Simulation summary

Calculations on substitutional Nb on the Mg site (NbMg) in magnesium monoxide (charge +2, spin 1/2, about D4h symmetry, nucleus: Nb with 6 O at 2.00 to 2.09 Å, part of the defect and with the most spin) with DD-PBE0 on HSE06 geometries (remark: transition-metal guests' couplings missed their lab check; the orbital term is left out, and may be large) yield an anisotropic hyperfine constant b of ⁹³Nb (A∥ = a + 2b) of -109 MHz.

With PBEsol on HSE06 geometries, we obtain for substitutional Nb on the Hf site adjacent to substitutional Sn on the Hf site (NbHf–SnHf) in monoclinic hafnium(IV) oxide (space group P2_1/c) (charge -2, spin 1/2, about C1 symmetry, nucleus: Nb with 7 O at 1.95 to 2.28 Å, part of the defect and with the most spin) (remark: transition-metal guests' couplings missed their lab check; the orbital term is left out, and may be large) an anisotropic hyperfine constant b of ⁹³Nb (A∥ = a + 2b) of -89.9 MHz.